Task: estimate the an optimally tuned hybrid with spin-orbit coupling result for rhombohedral BaTiO3 (R3m).
Answer: calculated bandgap 4.2 eV
In the lab, BaTiO3 (tetragonal, P4mm) shows a band gap of 3.3 eV.

Task: estimate the r2SCAN meta-GGA result for ZrTi2Nb2In (P4mm).
Answer: bulk elastic modulus 113 GPa

Task: estimate the r2SCAN meta-GGA result for MgHfAgB3 (No. 164).
Answer: bulk elastic modulus 141 GPa

Task: estimate the r2SCAN meta-GGA result for the (100) surface plane of Zr2CN (No. 227).
Answer: E_surf 1.6 J m⁻²

Q: What does HSE06 hybrid DFT give for MgBe2O3 (No. 36)?
A: The ΔH_f is -2.8 eV/atom.

Q: What does r2SCAN meta-GGA give for Ba3LaSi4 (No. 25)?
A: The hyperbolic bandwidth is 0.00 eV, the metric chroma (C*) is 4, the L* value is 69, the red–green coordinate a* is 3, the b* is -2 and the smallest principal plasma frequency ħω_p is 1.20 eV.

Q: What does r2SCAN meta-GGA give for CaLaO2 (No. 227)?
A: The mass density is 5.67 g/cm³, the energy relative to competing phases is 89 meV atom⁻¹, the cohesive energy is 5.98 eV/atom and the DOS(E_F) is 0.29 per eV per atom.

Q: What does Boltzmann equation in r²SCAN+rVV10 give for PbPtSe3 (No. 63) (remark: without scattering by electrons; metallic, and in good metals electrons carry most of the heat; the lattice part leaves out scattering by electrons, so may be too high)?
A: The lattice thermal conductivity anisotropy ratio κ_max/κ_min at room temperature (BTE, r2SCAN) is 5.28, the lattice contribution to the thermal conductivity along the least conducting axis at room temperature, calculated by solving the BTE with the r²SCAN functional is 1.07 W m-1 K-1 and the Tr(κ_L)/3 at room temperature from DFT (r2SCAN) and the Boltzmann transport equation is 2.83 W m-1 K-1.